the gas-phase reaction WF4(OH)2 → WF3(OH)2 + F | CCSD(T)//PBE0-D3(BJ) | enthalpy of bond dissociation at 298 K 453.0 kJ/mol
an O vacancy holding one H in amorphous In-Ga-Zn oxide (In:Ga:Zn = 4:1:1), mean over sites | HSE06 (relaxed in HSE06) (remark: a learned potential made the glass; not checked against measurements; the RPA puts such levels lower in energy; leaves out sites that trap nothing, so probably too deep for the whole film; some of its traps are shallow in r2SCAN, and may ionise in a larger cell) | transition level ε(+/-) measured down from the CBM -0.93 eV | thermodynamic transition level ε(+1/-1) measured downwards from the CBM, after any downhill hop in each charge state -1.00 eV
Os2Al3 in I4/mmm, No. 139, r2SCAN-relaxed structure | DFT (PBEsol) | specific Sharvin conductance, (001) plane 0.235 ×10¹⁵ S/m² | specific Sharvin conductance, (100) plane 0.559 ×10¹⁵ S/m² | specific Sharvin conductance, (110) plane 0.588 ×10¹⁵ S/m² | specific Sharvin conductance, (101) plane 0.549 ×10¹⁵ S/m² | specific Sharvin conductance, (111) plane 0.584 ×10¹⁵ S/m²
amorphous SiO2 with 4.1 OH/nm², reaction O-H* + (O)2Al(OiPr)* → (O)3Al* + iPrOH (later ligand exchange; following O-H* + AlMe2(OiPr) → O-AlMe(OiPr)* + CH4 and then O-H* + O-AlMe(OiPr)* → (O)2Al(OiPr)* + CH4; the grafted Al is bonded to two O, one OH and one Si of the surface), 1.45 nm² surface cell | RPBE//r²SCAN+rVV10 (remark: not checked against measurements; one patch of a glass that a learned potential made) | reaction energy to the separated products 1.67 eV | E_rxn to the isolated products, best site sampled 1.75 eV | pre-desorption reaction energy (to adsorbed products) 0.17 eV | energy required to desorb the gaseous product 1.50 eV
isolated neutral Mg–Mg diatomic system, lowest-energy electronic solution found, vs. two non-interacting atoms | scalar-relativistic Hartree-Fock (remark: not checked against measurements) | interaction energy at a separation of 0.1 Å 10782.4 eV | interaction energy at a separation of 0.125 Å 7578.8 eV | interaction energy at a separation of 0.15 Å 5607.7 eV | interaction energy at a separation of 0.2 Å 3355.5 eV | interaction energy at a separation of 0.25 Å 2132.2 eV | interaction energy at a separation of 0.3 Å 1413.2 eV
O-terminated TiN(111) (1 ML of O on the sites of the next N layer, with H on one third of the O atoms), C atom (in C5H9N2, which has no bond to the surface; bonded to H and 2 N) of reacted 1,3-dimethylimidazol-2-ylidene (turned into C5H9N2 (with H from the slab, with no bond to the surface)), θ = 1.08 nm⁻² | RPBE ΔSCF on r²SCAN+rVV10 geometries (remark: not checked against measurements; an idealized termination; other products may be lower; a charge-transfer final state, so the main line may lie higher) | core-level C 1s binding-energy shift (relative to C bonded to 2 N in gaseous IMe, after adding the adsorbate-free surface's work function) 0.19 eV
pristine W(110), reaction HfCl4 → HfCl3* + Cl* at a full inhibitor layer of dichlorodimethylsilane (bound by SiMe2Cl2 → SiC2H6* + 2 Cl*; 2.0 per nm²), 1.48 nm² supercell | r²SCAN+rVV10 (remark: not checked against measurements; from a constrained structure, not a true saddle; the inhibitors move aside, over an unknown barrier) | TS energy relative to separated reactants -0.90 eV | activation energy from the adsorbed state 0.25 eV | ΔE_TS, inhibited minus uninhibited surface, each at its best site 2.12 eV
wurtzite AlN with Lu on 8.33% of the cation sites, (0001) film at -3% biaxial strain, one quasi-random Al44Lu4N48 cell, lowest unconstrained path found for polarization reversal in 48 formula units | DFT (r2SCAN) (remark: not checked against measurements) | switching barrier E_b 78.1 meV per formula unit
vacancy on the Cu sublattice at the Al/Cu-terminated (20-1) facet of CuAl (C2/m), ideal cut, cell with β = 125° | RPBE + transition-state theory with r²SCAN vibrations (remark: the same calculation in r2SCAN missed its lab check on pure metals' adatoms; a lower path may exist; a lower form of the defect may exist; another, rearranged cut of this plane is lower; this ideal face wouldn't be stable in equilibrium) | log10[D_d (cm²/s)] along [0-10] at T = 300 °C -10.7 | log10 of the surface mass-transport diffusivity δD (cm³/s) at 100 °C along [0-10], stoichiometric crystal -26.4 | log10 of the surface mass-transport diffusivity δD (cm³/s) at 300 °C along [0-10], stoichiometric crystal -20.2 | log10 of the surface mass-transport diffusivity δD (cm³/s) at 400 °C along [0-10], stoichiometric crystal -18.5
fragmentation of the vapor-phase tetrahydrofuran complex ZrCl4(C4H8O) on electron capture into Cl⁻ and ZrCl3(C4H8O), thf: tetrahydrofuran | B2GP-PLYP-D3(BJ)//ωB97X-D3(BJ) (remark: not checked against measurements) | thermodynamic energy threshold E_thr at 0 K 1.31 eV
zinc blende AlN with Mg on 25% of the cation sites and Zr on 25% of the cation sites, stress-free, one quasi-random Al24Mg12Zr12N48 cell | HSE06 on r²SCAN+rVV10 geometries (remark: not checked against measurements) | valence band offset relative to the wurtzite phase (anion-aligned) -0.20 eV | lowest unoccupied level relative to that of the wurtzite phase, aligned at the anions -0.59 eV
Ta2N in P-3m1, randomly placed H atoms on N sites, 12.1 per 100 lattice sites, or 36% of the N sites | DFT (PBEsol) (remark: a cell changed shape, which a film might not allow) | r.m.s. atomic displacement √⟨u²⟩ relative to the lattice sites 0.17 Å | largest principal strain against the perfect crystal at equal volume (in any cell, uncertain by up to 2 points) 8.0 %
NbRh in Pmma, No. 51, relaxed using the r2SCAN functional, b the shortest axis and a the longest | r²SCAN + Boltzmann transport with a constant mean free path (remark: this method missed its lab check) | ordinary low-field Hall coefficient R_H for B ∥ a at 295 K (negative for electrons) 0.101 ×10⁻¹⁰ m³/C | low-field Hall coefficient R_0 for H ∥ b at T = 295 K 2.06 ×10⁻¹⁰ m³/C | ordinary weak-field Hall coefficient at 295 K with the field along the c axis (negative for electron-like carriers) 1.06 ×10⁻¹⁰ m³/C | ordinary Hall coefficient R_0 in the weak-field limit at 295 K, averaged over directions (negative for electron-like carriers) 1.07 ×10⁻¹⁰ m³/C
Al on the Rh site at the coincidence interface between RhAl(110) and O-terminated α-quartz SiO2(0001), one antisite in an interface area of 1.25 nm², surface-cell ratio 10:6, relative rotation 0°, mismatch accommodated in SiO2 (0.9%, -1.1%) | DFT (r2SCAN) (remark: this method missed its lab check; an idealized interface, with no sites tried inside the SiO2; the partner has distorted; the conductor would break within itself first; the fracture surfaces are metastable; the bare oxygen-rich face may have a lower form) | Rice–Wang ΔW per antisite atom segregated to the RhAl fracture surface (negative if embrittling) 0.84 eV | change in W_sep per unit area, antisite on the RhAl side after fracture 0.11 J/m²
AlP in F-43m, No. 216, 90° Shockley partial dislocation, Burgers vector 1/6⟨112⟩, line along ⟨110⟩, glide plane (111), core structure: glide set, with the double-period reconstruction, dipole array with cores 19 Å apart | DFT (r2SCAN) (remark: not checked against measurements) | θ_min at the Al core 93 degrees | θ_max at the Al core 137 degrees | lowest Voronoi volume change per atom with respect to the bulk, Al core -5.0 % | upper limit of the per-atom Voronoi volume change with respect to the perfect crystal, Al core 8.1 %
O + W system (two neutral atoms in free space), lowest-energy state found, classical scattering from the repulsive branch, as a function of c.m. collision energy | scalar-relativistic ωB97M-V (remark: not checked against measurements) | σ_MT(E = 100 eV) 2.71 Å² | σ_MT(E = 300 eV) 1.73 Å² | σ_MT(E = 1000 eV) 0.915 Å² | σ_MT(E = 3000 eV) 0.446 Å²
gas-phase DEA reaction NClBr2 + e⁻ → NBr2 + Cl⁻ | CCSD(T)//ωB97X-D3(BJ) (remark: not checked against measurements) | thermodynamic energy threshold E_thr at 0 K -1.94 eV
gaseous boron tribromide (BBr3), B atom (bonded to 3 Br), gas phase, single molecule | r²SCAN+rVV10 | bond distance R(B–Br) 1.90 Å
KZrS2 in R-3m, r2SCAN structure | HSE06 + Boltzmann transport with a constant mean free path (remark: not checked against measurements; the lattice has imaginary phonons at 295 K in one or more functionals) | relative resistivity change in a transverse magnetic field (orbital effect, averaged over three axes, B times mean free path of 100 T nm) 0.26 % | relative resistivity change in a transverse magnetic field (orbital effect, averaged over three axes, B times mean free path of 1000 T nm) 19 % | longitudinal orbital MR ratio [ρ(B) − ρ(0)]/ρ(0) at Bℓ = 100 T nm, three-axis mean 0.076 % | longitudinal orbital MR ratio [ρ(B) − ρ(0)]/ρ(0) at Bℓ = 1000 T nm, three-axis mean 6.0 %
the reaction CH2C(CH2)NH* → CH2C(CH2)N* + H* on Si-terminated CoSi2(111) | r²SCAN+rVV10//rev-vdW-DF2 (remark: not checked against measurements) | Δ_rE for separately adsorbed species 0.00 eV
gas-phase electron-impact dissociative ionization Ir(NO) + e⁻ → NO⁺ + Ir + 2e⁻ | ωB97M-V//ωB97X-D3(BJ) (remark: not checked against measurements; unsure, as CCSD(T) disagrees; includes a large, rough spin-orbit shift) | thermodynamic energy threshold E_thr at 0 K 11.53 eV
zinc-blende GaP in F-43m, O on P's site, charge +1, atom: Ga with 3 P at 2.30 Å, 3.1 Å from the defect | HSE06 ΔSCF on r²SCAN geometries (remark: such values missed their lab check, which had only other elements) | Ga 2p core-level shift relative to the perfect crystal 1.01 eV
a-InGaZnO4 (cooling rate 270 K/ps), O atom (bonded to 2 Ga and 1 Zn; 2.28 Å from the defect) at an O vacancy (charge +2; the missing O was bonded to 1 In, 1 Ga and 1 Zn; nearest metals Ga at 1.7 Å, Zn at 2.4 Å, In at 2.9 Å, Zn at 3.1 Å and In at 3.6 Å) | DFT (r2SCAN) (remark: such values missed their lab check; a learned potential made the glass; the structure isn't a minimum in HSE06) | ¹⁷O C_Q -6.31 MHz | quadrupolar asymmetry parameter η_Q 0.84
wurtzite AlN in P63mc, B on N's site, charge +4, B relaxed off the site, like an interstitial beside a vacancy | DFT (r2SCAN) | on-site IFC of B (softest axis) 10.4 eV/Å² | B self-force constant in the principal direction of intermediate stiffness 23.6 eV/Å² | on-site force constant of B along the stiffest direction 31.3 eV/Å²